| compound | case | functional | remark | isotropic part of the ¹¹⁵In hyperfine tensor [MHz] | principal ¹¹⁵In hyperfine coupling constant of least magnitude [MHz] | principal hyperfine parameter A_ii of ¹¹⁵In (second largest in magnitude) [MHz] | ¹¹⁵In hyperfine coupling tensor principal component (largest in magnitude) [MHz] |
|---|---|---|---|---|---|---|---|
| amorphous In2O3 | In atom (neighbours O at 2.06, 2.14, 2.26, 2.27, 2.32 and 2.40 Å; nearest metal In at 3.19 Å; 5.8 Å from the defect) at an O vacancy holding one H (charge 0; as H on metal; the missing O was bonded to 4 In; nearest metals In at 2.4 Å, In at 2.5 Å, In at 2.5 Å, In at 2.5 Å and In at 2.6 Å) | r²SCAN | not checked against measurements; a learned potential made the glass; it may ionize in a larger cell; this method's Ga and In couplings were 30 to 70% too small in two measured radicals; the isotropic part lacks core polarization; this form is never the stable one in HSE06 | 102 | 99.0 | 100 | 106 |